| Compound | Symmetry | Case | Method | Result |
|---|---|---|---|---|
| monoclinic Fe5Co7Pt2 | C2/m | neutral antisite cobalt on the iron sublattice (next to 8 Co), 28-atom cell | r2SCAN | density of electronic states g(E) within roughly 0.4 eV on either side of the Fermi level 0.635 states/eV per atom; degree of spin polarisation around E_F -58.30 %; net magnetic moment of the simulation cell (spin only) 56.21 μ_B; maximum spin magnetic moment on a single atom 3.083 μ_B |
| Nb13Rh3 | Amm2 | Pt substituting for Rh (next to 11 Nb and 3 Rh), 1 in 6 | r²SCAN+D3(BJ)-ATM | density of electronic states g(E) within roughly 0.4 eV on either side of the Fermi level 0.795 states/eV per atom |
| tetragonal Rh3Ni3Cu2Al8 | P4/mmm | neutral antisite nickel on the copper sublattice, 32-atom cell | AM05 | density of electronic states g(E) within roughly 0.4 eV on either side of the Fermi level 0.403 states/eV per atom |
| A15 Nb3Rh | - | molybdenum atom occupying a rhodium lattice site, 1 in 8 | r²SCAN+rVV10 | density of electronic states g(E) within roughly 0.4 eV on either side of the Fermi level 0.781 states/eV per atom |
| YZrAs | P4/nmm | Bi substituting for As, 1 in 8 | WC | density of electronic states g(E) within roughly 0.4 eV on either side of the Fermi level 0.814 states/eV per atom |
| CaYAu2Ga4 | Amm2 | - | HSE06 | density of electronic states g(E) within roughly 0.4 eV on either side of the Fermi level 0.213 states/eV per atom |
| orthorhombic Sc2RhGa8 | Cmmm | tantalum atom occupying a scandium lattice site, 1 in 6 | HISS | density of electronic states g(E) within roughly 0.4 eV on either side of the Fermi level 0.255 states/eV per atom |
| orthorhombic TiRu3P2 | Pmc21 | - | LDA | density of electronic states g(E) within roughly 0.4 eV on either side of the Fermi level 0.481 states/eV per atom |
| orthorhombic CoNiGe4 | Fmmm | aluminum atom occupying a germanium lattice site, 1 in 16 | HSE06 | density of electronic states g(E) within roughly 0.4 eV on either side of the Fermi level 0.261 states/eV per atom |
| rhombohedral MgSc2Au4Al | R-3m | - | WC | density of electronic states g(E) within roughly 0.4 eV on either side of the Fermi level 0.462 states/eV per atom |
| monoclinic Ga3AlN2As2 | Pm | - | HSE06 | density of electronic states g(E) within roughly 0.4 eV on either side of the Fermi level 0.076 states/eV per atom |
| tetragonal LaIr2GeSi | I4mm | neutral antisite iridium on the silicon sublattice, 25-atom cell | HLE17 | density of electronic states g(E) within roughly 0.4 eV on either side of the Fermi level 0.644 states/eV per atom |
| Ta7W5 | Cmmm | neutral Ta vacancy (next to 7 Ta and 7 W), 24-atom cell | PBEsol | density of electronic states g(E) within roughly 0.4 eV on either side of the Fermi level 0.856 states/eV per atom |
| orthorhombic ScGaAl | Pnma | - | r²SCAN+rVV10 | density of electronic states g(E) within roughly 0.4 eV on either side of the Fermi level 0.512 states/eV per atom |
| monoclinic Nb5SiAs2 | C2/c | neutral hydrogen interstitial, 32-atom cell | r2SCAN | density of electronic states g(E) within roughly 0.4 eV on either side of the Fermi level 0.507 states/eV per atom |
| orthorhombic Zr2NiSi3 | Fmmm | neutral zirconium-site vacancy (next to 2 Ni and 10 Si), 24-atom cell | r²SCAN+rVV10 | density of electronic states g(E) within roughly 0.4 eV on either side of the Fermi level 0.352 states/eV per atom |